Calculated properties

Q: What does Ziman's formula (on r2SCAN's electron-phonon coupling, with PBEsol's spin-orbit correction) give for Cu3Au-type Au₃Li?
A: The phonon-limited TCR at 300 K (r2SCAN, including any SOC correction) is 0.347 % per K.

Task: estimate the Ziman's formula (on r2SCAN's electron-phonon coupling, with PBEsol's spin-orbit correction) result for tetragonal PtLaGe (I4₁md, no. 109).
Answer: phonon-limited TCR at 300 K (r2SCAN, including any SOC correction) 0.344 % per K